DFT results

gaseous SiHFI2, name: fluorodiiodosilane / B2GP-PLYP-D3(BJ)//ωB97X-D3(BJ) (remark: not checked against measurements) / electron affinity (adiabatic): 1.10 eV / VDE of the anion: 2.51 eV
hydrolytic Si–O cleavage facilitated by aqueous ethylenediamine in a Si(OH)3-OSi(OH)3 cluster representing SiO2, plus 3 explicit H2O, etchant conc. 1 M, proceeding associatively / LC-ωPBE-D3(BJ)/SMD//B3LYP-D4 (remark: this method missed its lab check) / G_rel of the reactant complex (RC) at 25 °C, with the infinitely separated reactants set to zero: -4.5 kJ/mol / first transition-state free energy with respect to infinitely separated reactants (silicon–oxygen bond formation and hydrogen transfer, 25 °C): 38.3 kJ/mol / free energy of the adduct intermediate relative to the isolated reactants at 25 °C: 23.0 kJ/mol / G(TS2) − G(separated reactants) for the Si–O bond-breaking step at 25 °C: 41.0 kJ/mol / free energy of the product complex with respect to the isolated reactants at 25 °C: -1.1 kJ/mol
pristine Ir(111), O atom (in O2; bonded to O, and to 2 Ir of the surface) of reacted O3 (split into O2 (on Ir) and O (on Ir)), 0.98 nm⁻² coverage / RPBE ΔSCF on r2SCAN+rVV10 geometries (remark: not checked against measurements; other products may be lower) / core-level O 1s binding-energy shift (relative to O bonded to 2 O in gaseous O3, after adding the adsorbate-free surface's work function): -10.31 eV
decomposition of surface-bound SiHOH to SiOH* and H* on Ru/Si-terminated CsCl-type RuSi (110) / harmonic transition-state theory on RPBE//rev-vdW-DF2 / log10 k_fwd (s⁻¹) at 200 °C: 6.8 / log10 k_fwd (s⁻¹) at 300 °C: 7.9 / log10 k_fwd (s⁻¹) at 400 °C: 8.7 / log10 of the reverse rate coefficient in s⁻¹ per surface site at 300 °C, for unit coverages of the reacting species: 7.0
isolated neutral Sr–Sr diatomic system, CM-frame energies, classical scattering off the repulsive wall of the lowest electronic state found / scalar-relativistic r2SCAN (remark: not checked against measurements) / momentum transfer cross-section σ_mt at a collision energy of 100 eV: 5.28 Å² / momentum transfer cross-section σ_mt at a collision energy of 300 eV: 3.13 Å² / momentum transfer cross-section σ_mt at a collision energy of 1000 eV: 1.60 Å² / momentum transfer cross-section σ_mt at a collision energy of 3000 eV: 0.831 Å²
reaction Ru(PhEt)(chd)* → Ru(chd)* + PhEt* on Ru(0001) precovered with 0.6 PhEt per nm², 1.59 nm² cell, PhEt: ethylbenzene, chd: 1,3-cyclohexadiene / RPBE//rev-vdW-DF2 (remark: DFT didn't follow the whole path; the reactant is unbound in this method, so this means little) / reaction barrier measured from the adsorbed reactant: 1.33 eV
C54 TiSi2 (113) twin boundary with W substituting for Ti, 1.4 solutes/nm², a < b < c setting / DFT (r2SCAN) (remark: not checked against measurements; the solute's site lies off the boundary plane) / segregation energy from the same sort of site in bulk TiSi2 (negative if bound) at the most stable site: 0.02 eV
one Li atom on free-standing pristine monolayer 1T-HfSe2 / rev-vdW-DF2 on r2SCAN+rVV10 geometries (remark: not checked against measurements; may not be converged) / penetration barrier through the sheet from the landing site: 2.97 eV
Al–O bond cleavage by F⁻ in the aluminum silicate cluster model Al(OH)2(H2O)-OSi(OH)3 in aqueous solution, 3 additional explicit waters, etchant concentration 1 mol/L, via initial coordination of the entering group to the metal / ωB97M-V/C-PCM//B3LYP-D4 (remark: this method missed its lab check; the metal has fewer neighbors than in many solids, so may react far more easily than its film; the metal may hold too few waters; ωB97M-V's barriers on metals are below measured ones; forms with a further bridge, which can be much lower, were left out) / overall free-energy barrier ΔG‡ (25 °C, largest climb from the reactants or any earlier minimum): 67.6 kJ/mol / log10 of the reaction rate per bond in 1/s from the Eyring equation at 25 °C with 1 M etchant: 0.9
clean GaN(11-20), reaction Be (adatom) + Ga (top layer) → Be (top layer) + Ga (adatom) (an adatom's exchange into the top layer), 1.14 nm² cell / transition-state theory on HSE06-D3(BJ)//r2SCAN+rVV10 (remark: not checked against measurements) / log10 of the rate constant in s⁻¹ at 700 °C: 9.3 / log10 of the rate constant in s⁻¹ at 900 °C: 9.9 / log10 of the rate constant in s⁻¹ at 1100 °C: 10.4
gaseous InCp, name: (cyclopentadienyl)indium / ωB97M-V//ωB97X-D3(BJ) (remark: more diffuse functions might bind the anion more; the ion is at best metastable) / In-centred 5p character of the orbital holding the additional electron in the structurally rearranged anion: 91 % / C-centred 2p character of the orbital holding the additional electron in the structurally rearranged anion: 5 % / root-mean-square radius of the orbital occupied by the excess electron in the rearranged anion: 3.2 Å
α-cristobalite SiO2(101) with 4.9 single silanols per nm², C atom (in a molecule with no bond to the surface; bonded to 2 H, O and C; one of 4 alike) of intact adsorbed Si(OEt)4, coverage 0.61 per nm² / PBEsol ΔSCF on r2SCAN+rVV10 geometries (remark: its lab check passed, but had no case like this) / carbon 1s ionisation energy referred to the adsorbate-free surface's vacuum level after calibration against a single measured line: 292.40 eV